Computed values

Task: estimate the ωB97X-D3(BJ) result for the product complex of the gas-phase protolysis Mo(N(CH3)2)4 + (CH3)2NNH2 → Mo(CH3N(CH3)NH)(N(CH3)2)3 + HN(CH3)2 (singlet spin state).
Answer: Mo–N distance (bond broken in the reaction) 2.45 Å, molybdenum-nitrogen bond order from Mayer analysis for the bond that the reaction breaks 0.25, H–N distance (bond broken in the reaction) 2.32 Å, hydrogen-nitrogen bond order from Mayer analysis for the bond that the reaction breaks 0.00, Mo-N bond distance (bond that forms during the reaction) 1.96 Å and MBO of the Mo–N bond that forms in the reaction 0.99